First-principles data

## Ni8Li (I4/mmm)
PBEsol results
net magnetization: 0.49 μB per atom

## Al₂CoCrPt₂Ti₂ (F222)
TM results
net magnetization: 0.13 μB per atom

## wurtzite MnS, at 1.5 gigapascals
mBEEF results
remark: not the ground state
net magnetization: 2.50 μB per atom

## Mo₃Se₈V (P-6m2)
rMS-RPBEl results
net magnetization: 0.08 μB per atom

## Fe₂O₉Sr₃Ti (P4/mmm), -1.6% uniaxial deformation along [110]
TASK results
net magnetization: 0.53 μB per atom

## Eu3SnZnTe5 (R3m), +1.5% biaxial strain in the (0001) plane
HSE06 results
net magnetization: 2.10 μB per atom

## KSmSe2 (R-3m), on the lattice of KSmTe2
PBEsol results
net magnetization: 1.25 μB per atom

## CoF₃ (Pm-3m)
PBEsol results
net magnetization: 0.75 μB per atom

## BaS₃V (Cmc2₁)
WC results
net magnetization: 0.11 μB per atom

## MgVO3 (Cmcm), +2.4% biaxial strain in the (100) plane
PBEsol+SOC results
net magnetization: 0.20 μB per atom

## FeGa (Pm-3m)
PBEsol results
net magnetization: 0.34 μB per atom

## PtNiF2 (R-3m), +3.6% biaxial strain in the (0001) plane
mBEEF results
net magnetization: 0.50 μB per atom

## CrHf₄N₄ (I4/m), fixed Hf₄TiN₄ cell
BEEF-vdW results
net magnetization: 0.03 μB per atom

## FeMn₂Pd₉ (P-3m1)
HISS results
net magnetization: 1.21 μB per atom

## Fe₄Ni₃ (I4/mmm), -2.4% uniaxial deformation along [001]
PBEsol results
net magnetization: 1.62 μB per atom

## MnSiSn₅V₂ (C2)
r²SCAN results
net magnetization: 0.66 μB per atom

## Al₅Co₂Ir₂Ni (P1), ordered, space group Cm
HSE06 results
net magnetization: 0.23 μB per atom

## Nb2Co7 (C2/m), +0.8% biaxial strain in the (100) plane
PBEsol results
net magnetization: 0.64 μB per atom

## BMnW (P4/mbm)
HSE06 results
remark: doubtful
net magnetization: 1.28 μB per atom

## CoMo₃V₄ (P4/mmm)
WC results
net magnetization: 0.13 μB per atom

## Al₄Co₃ (I4/mmm), (001) in-plane biaxial strain of -0.75%
PBEsol results
net magnetization: 0.33 μB per atom

## Co3Zn4 (R-3m)
PBEsol results
net magnetization: 0.48 μB per atom

## BiCl₆Cr (C2), fixed BiCrBr₆ cell
r2SCAN+rVV10 results
net magnetization: 0.38 μB per atom

## U3Ru2NiAl3 (P-62m)
LDA results
net magnetization: 0.43 μB per atom